First-principles data

Calculations on weberite-type Gd<sub>3</sub>NbO<sub>7</sub> (C222<sub>1</sub>, no. 20) (pressure: 15 GPa) with HSE06 yield a largest local magnetic moment (spin contribution) of 6.836 μB.